First-principles data

PET-MAD-S 1.6 (machine-learned potential) gives TlSe-type InGaSe2 (I4/mcm) (at 2 GPa) a volume of 24 Å³/atom. DFT-HSE06 gives BaHfSb2O8 (C2/m) (-0.75% biaxial strain in the (001) plane) a volume of 17 Å³/atom. DFT-HSE06 gives PtSe5SF2 (P1) a theoretical band gap of 1.7 eV. GW (G0W0@HSE06) gives SiCl4 (I-43m, cubic) (at 1.5 GPa) a theoretical smallest direct gap of 9.844 eV. MACE-MPA-0 (machine-learned potential) gives MoIrRh3Ni3 (P-4m2) a lowest optical phonon at the zone centre (negative if imaginary) of 99.01 cm⁻¹. DFT-r2SCAN predicts that Cs2NaVI6 (P-3m1) (+4.5% shear strain between [1-100] and [0001]) has a net moment of 0.2 μB/atom. DFT-HSE06 predicts that Ir2YGe2 (P4/nmm, tetragonal) has a volume of 18 Å³/atom. rev-vdW-DF2 gives Mo3TaS8 (Imm2, orthorhombic) (at 3 GPa) a density of states within about 0.4 eV of the Fermi level of 0.272 states/eV per atom. BEEF-vdW gives ZrTe5 (Cmcm) a volume of 36 Å³/atom. DFT-PBEsol predicts that SnB2VO6 (R-3, rhombohedral) has a density of states within about 0.2 eV of the Fermi level of 0.511 states/eV per atom, a spin polarisation near the Fermi level of 100 % and a largest spin moment on one atom of 0.852 μB. DFT-PBEsol predicts that HgCd4S4Te (Cm, monoclinic) (+0.8% biaxial strain in the (001) plane) has an energy relative to the unstrained cell of 0.535 meV/atom and a mean in-plane stress, positive in tension of 0.475 GPa. DFT-PBEsol gives BaMgAg2Nb2O8 (P-3) a bulk modulus of 91 GPa.